DFT results

hexagonal BN, Si–Si complex (Si_B–Si_B), at the measured lattice, charge +1, spin 1/2, about C1 symmetry by PBEsol on HSE06 geometries -> total spin-up minus spin-down population of the B atoms 0.12 electrons, total spin-up minus spin-down population of the N atoms 0.31 electrons, total spin-up minus spin-down population of the Si atoms 0.57 electrons